Simulation summary

| Crystal | Space group | Functional | Result |
|---|---|---|---|
| InCuAu2 | Pmmn | DFT (r2SCAN) | compression modulus 122 GPa |
| CsPaB2O6 | Pmn21 | DFT (r2SCAN) | formation enthalpy -3.0 eV atom⁻¹ |